First-principles data

Calculations on a free-standing (100) nanofilm (thickness 1.06 nm) of TiN (Fm-3m, #225) (thickness: 5 atomic layers, adsorbate: Cl (ordered, top side only), coverage: 5.6 atoms/nm²) with RPBE on rescaled r²SCAN geometries yield a density of states at the Fermi level (per atom of the conductor) of 0.487 states/(eV atom).
Calculations on randomly distributed substitutional Pd on Mo sites in Mo (Im-3m, #229) (concentration of 3.0 per 100 host sites) with r²SCAN on PBEsol geometries yield a density of states at the Fermi level of 0.58 states/(eV atom).
With DFT-PBEsol, we obtain for randomly distributed substitutional Cl on Ni sites in Al3Ni2 (P-3m1, #164) (defect-to-lattice-site ratio 6.0:100, corresponding to 15% of the nickel positions) (remark: the lattice partly rebuilt itself on relaxing) a density of states at the Fermi level of 0.26 states/(eV atom).
With DFT-r2SCAN, we obtain for a free-standing (001) nanofilm (thickness 1.42 nm) of Al3Os2 (I4/mmm, #139) (10 atomic planes, both surfaces ending in Al 1.26 Å above the adjacent Os plane as cut) a density of states at the Fermi level of 0.225 states/(eV atom).
With LDA on PBEsol geometries, we obtain for randomly distributed substitutional Ag on Ir sites in Ir (Fm-3m, #225) (concentration of 2.9 per 100 host sites) a density of states at the Fermi level of 0.90 states/(eV atom).
Calculations on a free-standing 0.43 nm diameter [001] nanowire of TiSi2 (Fddd) (with a the shortest axis and c the longest, 9 atoms per repeat, as Ti3Si6) with PBEsol on rescaled r²SCAN geometries (remark: partly reconstructed from the ideal cut) yield a density of states at the Fermi level of 0.737 states/(eV atom).
Calculations on amorphous W60Si15N25 (a-W60Si15N25) (rapidly cooled from the liquid state) with LDA on PBEsol geometries (remark: a learned potential made the glass) yield a density of states at the Fermi level of 0.47 states/(eV atom).
Calculations on a free-standing 3.99 nm thick (110) film of Nb (Im-3m) (17 atomic layers) with PBEsol on rescaled r²SCAN geometries (remark: a lower magnetic state may have been missed) yield a density of states at the Fermi level of 1.41 states/(eV atom).
Calculations on amorphous Ru54Si36O10 (a-Ru54Si36O10) (rapidly cooled from the liquid state) with LDA on PBEsol geometries (remark: its elements have begun to separate, so it may depend on the cell's size; a learned potential made the glass) yield a density of states at the Fermi level of 0.60 states/(eV atom).
With LDA on PBEsol geometries, we obtain for amorphous W45Si30C25 (a-W45Si30C25) (rapidly cooled from the liquid state) (remark: some light atoms bonded to each other; not fully relaxed; a learned potential made the glass) a density of states at the Fermi level of 0.39 states/(eV atom).
Calculations on a free-standing (111) nanofilm (thickness 1.17 nm) of HfN (Fm-3m, #225) (atomic layers: 9, termination: Hf on both faces) with DFT-r2SCAN (remark: magnetic here, unlike the bulk, perhaps spuriously; functionals differ widely on its moments) yield a density of states at the Fermi level of 0.428 states/(eV atom).
With LDA on PBEsol geometries, we obtain for randomly distributed substitutional Cu on Al sites in ScAl3 (Pm-3m, #221) (defect-to-lattice-site ratio 12.0:100, corresponding to 16% of the aluminum positions) a density of states at the Fermi level of 0.36 states/(eV atom).
With LDA on PBEsol geometries, we obtain for amorphous Zr3Al (a-Zr3Al) (rapidly cooled from the liquid state) (remark: a learned potential made the glass) a density of states at the Fermi level of 1.0 states/(eV atom) and an energy above the Pm-3m crystal of 0.193 eV/atom.
Calculations on randomly distributed substitutional Cl on Ni sites in AlNi (Pm-3m, #221) (defect-to-lattice-site ratio 11.8:100, corresponding to 24% of the nickel positions) with LDA on PBEsol geometries (remark: the lattice partly rebuilt itself on relaxing; a cell changed shape, which a film might not allow) yield a density of states at the Fermi level of 0.33 states/(eV atom).
With PBEsol + non-self-consistent spin-orbit coupling on rescaled r²SCAN geometries, we obtain for a free-standing 0.81 nm thick (101) film of Al3Hf (I4/mmm) (D022 structure, 9 atomic layers, both faces Al-terminated and cut 0.90 Å above the next Al layer) (remark: partly reconstructed from the ideal cut) a density of states at the Fermi level of 0.245 states/(eV atom).
With PBEsol on rescaled r²SCAN geometries, we obtain for a free-standing (110) nanofilm (thickness 4.06 nm) of AlSc (Pm-3m, #221) (17-layer slab) a density of states at the Fermi level of 0.433 states/(eV atom).
Calculations on a free-standing (0001) nanofilm (thickness 2.99 nm) of Ru (P63/mmc, #194) (thickness: 14 atomic layers, adsorbate: F (ordered, top side only), coverage: 7.9 atoms/nm²) with RPBE on rescaled r²SCAN geometries yield a density of states at the Fermi level (per atom of the conductor) of 0.995 states/(eV atom).
With r²SCAN on PBEsol geometries, we obtain for randomly distributed substitutional Ti on Ta sites in Ta (Im-3m, #229) (concentration of 12.0 per 100 host sites) a density of states at the Fermi level of 1.3 states/(eV atom).
With LDA on PBEsol geometries, we obtain for randomly distributed substitutional Zr on Rh sites in Rh (Fm-3m, #225) (concentration of 2.9 per 100 host sites) a density of states at the Fermi level of 1.2 states/(eV atom).
Calculations on randomly distributed substitutional Ir on W sites in W (Im-3m, #229) (concentration of 3.0 per 100 host sites) with LDA on PBEsol geometries yield a density of states at the Fermi level of 0.59 states/(eV atom).
Calculations on a free-standing 2.9 nm thick (100) film of TaC (Fm-3m) (13 atomic layers) with PBEsol on rescaled r²SCAN geometries yield a density of states at the Fermi level of 0.299 states/(eV atom).
Calculations on an isolated [111] nanowire with a diameter of 0.45 nm, made of AlOs (Pm-3m, #221) (modeled as a periodic Al3Os3 cell of 6 atoms) with PBEsol on rescaled r²SCAN geometries yield a density of states at the Fermi level of 0.739 states/(eV atom).
With LDA on PBEsol geometries, we obtain for amorphous W54N36O10 (a-W54N36O10) (rapidly cooled from the liquid state) (remark: a learned potential made the glass) a density of states at the Fermi level of 0.42 states/(eV atom).
Calculations on a free-standing (110) nanofilm (thickness 1.44 nm) of RuSi (Pm-3m, #221) (7-layer slab) with PBEsol + non-self-consistent spin-orbit coupling on rescaled r²SCAN geometries yield a density of states at the Fermi level of 0.271 states/(eV atom).
With DFT-r2SCAN, we obtain for a free-standing (01-12) nanofilm (thickness 0.85 nm) of Al3Pt2 (P-3m1, #164) (12-layer slab) a density of states at the Fermi level of 0.348 states/(eV atom).
Calculations on an isolated [100] nanowire with a diameter of 0.58 nm, made of Al2Pt (Fm-3m, #225) (modeled as a periodic Al6Pt3 cell of 9 atoms) with PBEsol on rescaled r²SCAN geometries yield a density of states at the Fermi level (broadened, with the Fermi level inside its gap) of 0.0033 states/(eV atom).
Calculations on a free-standing 1.09 nm thick (0001) film of TaSi2 (P6222) (5 atomic layers) with DFT-r2SCAN yield a density of states at the Fermi level of 0.738 states/(eV atom).
With PBEsol on rescaled r²SCAN geometries, we obtain for a free-standing 0.99 nm diameter [10-10] nanowire of Cu2Al3 (P-3m1) (38 atoms per repeat, as Al22Cu16) (remark: run without spin, though it may be magnetic) a density of states at the Fermi level of 0.671 states/(eV atom).
Calculations on a free-standing (10-11) nanofilm (thickness 1.13 nm) of NbSi2 (P6222, #180) (29 atomic planes thick, silicon outermost on each side, initially 0.67 Å from the silicon plane beneath) with PBEsol on rescaled r²SCAN geometries (remark: partly reconstructed from the ideal cut) yield a density of states at the Fermi level of 0.345 states/(eV atom).
Calculations on an isolated [100] nanowire with a diameter of 0.64 nm, made of PdSi (Pnma, #62) (modeled as a periodic Pd6Si6 cell of 12 atoms) with PBEsol + non-self-consistent spin-orbit coupling on rescaled r²SCAN geometries yield a density of states at the Fermi level of 0.568 states/(eV atom).
Calculations on O atoms dispersed at random in the lattice interstices of ZrSi2 (Cmcm, #63) (concentration of 5.9 per 100 host sites) with DFT-PBEsol yield a density of states at the Fermi level of 0.25 states/(eV atom).
Calculations on a free-standing (101) nanofilm (thickness 1.65 nm) of Pt2Si (I4/mmm, #139) (15 atomic planes, both surfaces ending in Pt 0.82 Å above the adjacent Si plane as cut) with RPBE on rescaled r²SCAN geometries yield a density of states at the Fermi level of 0.297 states/(eV atom).